- gaseous AlMe2(NMe3), name: dimethyl(trimethylamine)aluminium: ωB97X-D3(BJ) zero-point energy 5.322 eV
- gaseous InCl2(dmae), name: dichloro(2-dimethylaminoethoxo)indium: ωB97X-D3(BJ) zero-point energy 4.049 eV
- gaseous HOCH2CH2OH, name: ethylene glycol: ωB97X-D3(BJ) zero-point energy 2.348 eV
- gaseous SnCl3(OMe)⁺, doublet, cation of: trichloro(methoxo)tin: ωB97X-D3(BJ) zero-point energy 1.159 eV
- gaseous TiF3(NH2)⁻, doublet, anion of: amidotrifluorotitanium: ωB97X-D3(BJ) zero-point energy 0.792 eV, lowest harmonic vibrational frequency 34 cm^-1, harmonic wavenumber of the highest-frequency mode 3626 cm^-1
- gaseous Ir(iPr-amd)⁺, doublet, cation of: (N,N'-diisopropylacetamidinato)iridium: ωB97X-D3(BJ) zero-point energy 6.686 eV
- gaseous SiCl2(OMe2), name: dichloro(dimethyl ether)silicon: ωB97X-D3(BJ) zero-point energy 2.348 eV
- gaseous LaCl2⁻, singlet, anion of: lanthanum dichloride: ωB97X-D3(BJ) zero-point energy 0.039 eV
- gaseous Sr(OH)2⁺, doublet, cation of: dihydroxostrontium: ωB97X-D3(BJ) zero-point energy 0.647 eV, lowest harmonic vibrational frequency 74 cm^-1, harmonic wavenumber of the highest-frequency mode 3903 cm^-1
- gaseous Ir(PMe3), name: (trimethylphosphine)iridium: ωB97X-D3(BJ) zero-point energy 3.143 eV
- gaseous TaBr5, name: tantalum pentabromide: ωB97X-D3(BJ) zero-point energy 0.121 eV, lowest harmonic vibrational frequency 36 cm^-1, harmonic wavenumber of the highest-frequency mode 295 cm^-1
- gaseous InMe(OH), name: hydroxo(methyl)indium: ωB97X-D3(BJ) zero-point energy 1.298 eV, lowest harmonic vibrational frequency 17 cm^-1, harmonic wavenumber of the highest-frequency mode 3906 cm^-1
- gaseous ZnCl(Me-amd), name: chloro(N,N'-dimethylacetamidinato)zinc: ωB97X-D3(BJ) zero-point energy 3.623 eV
- gaseous FeH2(CO), name: carbonyldihydridoiron: ωB97X-D3(BJ) (remark: a ground state's spin is unsure) zero-point energy 0.456 eV, lowest harmonic vibrational frequency 110 cm^-1, harmonic wavenumber of the highest-frequency mode 2249 cm^-1
- gaseous GeH3(CF3), name: (trifluoromethyl)germane: ωB97X-D3(BJ) zero-point energy 1.025 eV, lowest harmonic vibrational frequency 111 cm^-1, harmonic wavenumber of the highest-frequency mode 2230 cm^-1
- gaseous Ta(OEt)5⁻, doublet, anion of: pentaethoxotantalum: ωB97X-D3(BJ) (remark: the ion is at best metastable) zero-point energy 9.533 eV
- gaseous W(N2)⁻, quartet, anion of: (dinitrogen)tungsten: ωB97X-D3(BJ) (remark: a ground state's spin is unsure) zero-point energy 0.184 eV
- gaseous SOF3⁻, singlet, anion of: trifluorooxosulfur: ωB97X-D3(BJ) zero-point energy 0.294 eV, lowest harmonic vibrational frequency 223 cm^-1, harmonic wavenumber of the highest-frequency mode 1277 cm^-1
- gaseous BMeI2, name: diiodo(methyl)borane: ωB97X-D3(BJ) zero-point energy 1.131 eV, lowest harmonic vibrational frequency 62 cm^-1, harmonic wavenumber of the highest-frequency mode 3164 cm^-1
- gaseous C2H3Cl, name: chloroethylene: ωB97X-D3(BJ) zero-point energy 1.174 eV, lowest harmonic vibrational frequency 405 cm^-1, harmonic wavenumber of the highest-frequency mode 3275 cm^-1
- gaseous GeH3(OtBu)⁻, doublet, anion of: (tert-butoxy)germane: ωB97X-D3(BJ) (remark: the ion is at best metastable) zero-point energy 3.940 eV
- gaseous SiS2⁺, doublet, cation of: silicon disulfide: ωB97X-D3(BJ) zero-point energy 0.083 eV
- gaseous AlH(OSiMe3)⁺, singlet, rearranged, cation of: hydrido(trimethylsiloxo)aluminium: ωB97X-D3(BJ) zero-point energy 3.350 eV
- gaseous SnOCl2⁺, doublet, cation of: dichlorooxotin: ωB97X-D3(BJ) zero-point energy 0.121 eV
- gaseous BeBr, name: beryllium monobromide: ωB97X-D3(BJ) zero-point energy 0.044 eV, harmonic vibrational frequency 707 cm^-1
- gaseous Ta(OH)4⁻, singlet, anion of: tetrahydroxotantalum: ωB97X-D3(BJ) zero-point energy 1.366 eV
- gaseous SiFClI2⁻, doublet, anion of: chlorofluorodiiodosilane: ωB97X-D3(BJ) zero-point energy 0.154 eV, lowest harmonic vibrational frequency 56 cm^-1, harmonic wavenumber of the highest-frequency mode 821 cm^-1
- gaseous SeCl⁻, singlet, anion of: selenium monochloride: ωB97X-D3(BJ) zero-point energy 0.023 eV, harmonic vibrational frequency 372 cm^-1
- gaseous Si(OH)2(OMe)2⁺, doublet, cation of: dihydroxydimethoxysilane: ωB97X-D3(BJ) zero-point energy 3.035 eV
- gaseous Ru(chd)(CO)⁺, doublet, cation of: carbonyl(1,3-cyclohexadiene)ruthenium: ωB97X-D3(BJ) zero-point energy 3.664 eV
- gaseous TaCl5(NMe3)⁺, doublet, in loosely held pieces, cation of: pentachloro(trimethylamine)tantalum: ωB97X-D3(BJ) zero-point energy 3.458 eV
- gaseous AlMe(Me-amd)⁺, singlet, cation of: (N,N'-dimethylacetamidinato)(methyl)aluminium: ωB97X-D3(BJ) zero-point energy 4.616 eV